First-principles data

Th4Ge3Bi [R-3m, rhombohedral]
functional: r2SCAN+rVV10
shear modulus G: 49 GPa
Young's modulus: 125 GPa

Gd3Ir2Te [Pmn21]
functional: r2SCAN+rVV10
shear modulus G: 35 GPa
Young's modulus: 93 GPa

Au3LuO6 [C2/m, monoclinic]
functional: r2SCAN
shear modulus G: 37 GPa
Young's modulus: 100 GPa

Ba4Sb3 [I-43d, cubic]
functional: r2SCAN+rVV10
shear modulus G: 16 GPa
Young's modulus: 40 GPa

SnHg2SiP4 [I-4, tetragonal]
functional: r2SCAN
shear modulus G: 37 GPa
Young's modulus: 96 GPa

Sc4TeS5 [C2]
functional: r2SCAN
shear modulus G: 35 GPa
Young's modulus: 91 GPa

Tc2MoWNb2Ti [Pnma, orthorhombic]
functional: r2SCAN
shear modulus G: 118 GPa
Young's modulus: 304 GPa

W3TaC4 [P-6m2, hexagonal]
functional: r2SCAN
shear modulus G: 248 GPa
Young's modulus: 609 GPa

Bi2O3 [Pa-3]
functional: r2SCAN
shear modulus G: 17 GPa
Young's modulus: 44 GPa
experiment: Bi2O3 (β (tetragonal)): Young's modulus = 90 GPa (490 nm film on fused quartz, (021) oriented, nanoindentation)

ZnZr4ScSb2 [I4/mcm, tetragonal]
functional: r2SCAN+rVV10
shear modulus G: 58 GPa
Young's modulus: 149 GPa

AuRuTa2 [P4/nmm, tetragonal]
functional: PBEsol
shear modulus G: 83 GPa
Young's modulus: 223 GPa

Y2Be2O5 [C2/c]
functional: r2SCAN
shear modulus G: 97 GPa
Young's modulus: 243 GPa